compound	space group	case	functional	remark	binding energy (positive if they attract) [eV]
Ru	P63/mmc	Mo-C pair (Mo on Ru's site and interstitial C), 96-site supercell, 2.06 Å apart, sharing 4 host neighbours, C beside 5 Ru	PBEsol on rescaled r2SCAN geometries	not checked against measurements	0.203
Mo	Im-3m	W-F pair (W on Mo's site and F off-centre on a vacant Mo site), 108-site supercell, 2.35 Å apart, on lattice sites 2.73 Å apart, sharing 1 host neighbour, F beside 4 Mo	r2SCAN meta-GGA	this method missed its lab check on indium's pairs in Cu and Ag; may include binding to the vacancy beside F	-0.168